Ti2N in P42/mnm, interstitial bromine (Br_i) diffusion by RPBE on rescaled r2SCAN geometries (remark: not checked against measurements; the small cell strains the saddle, raising its energy) → E_m (3D diffusion, without ZPE) 2.15 eV, energy barrier to diffusion in 3D with zero-point vibrational energy from r2SCAN 2.14 eV
Ta5N6 in P63/mcm, interstitial hydrogen (H_i) diffusion by r2SCAN+rVV10 on rescaled r2SCAN geometries (remark: not checked against measurements; the real crystal is probably full of vacancies, unlike this ideal one) → E_m (3D diffusion, without ZPE) 2.88 eV, energy barrier to diffusion in 3D with zero-point vibrational energy from r2SCAN 2.84 eV